Simulation summary

CsIn4Br5 [I4/m]
functional: vdW-DF3-opt2
conduction-band effective mass: 0.51 m_0

Be2Hg2STe3 [Pmm2]
functional: DFT (PBEsol)
remark: doubtful: the gap is so narrow that the bands may be inverted
conduction-band effective mass: 0.06 m_0

BeZnGe2Sb4 [No. 82]
functional: HSE06 hybrid DFT
remark: doubtful
conduction-band effective mass: 0.18 m_0

Cs2TlTaSe4 [I-42m]
functional: DFT-LDA
conduction-band effective mass: 0.87 m_0

LuInP2O8 [No. 119]
functional: r2SCAN meta-GGA
conduction-band effective mass: 0.51 m_0

Mg2Nb2S7 [No. 12]
functional: DFT (PBEsol)
conduction-band effective mass: 0.41 m_0

NaLiS [No. 216]
functional: DFT (PBEsol)
conduction-band effective mass: 0.32 m_0

CdPb3Se3Te [R3m]
functional: PBEsol+U
conduction-band effective mass: 0.23 m_0

Sr2MgBi2 [Cmc21]
functional: r2SCAN meta-GGA
conduction-band effective mass: 0.09 m_0

BaSiS3 [C2/m]
functional: r2SCAN meta-GGA
conduction-band effective mass: 0.74 m_0

Ba4Zn2BiAsSb2 [No. 6]
functional: r2SCAN meta-GGA
conduction-band effective mass: 0.43 m_0

Rb4HICl2 [No. 65]
functional: r2SCAN meta-GGA
remark: doubtful
conduction-band effective mass: 0.85 m_0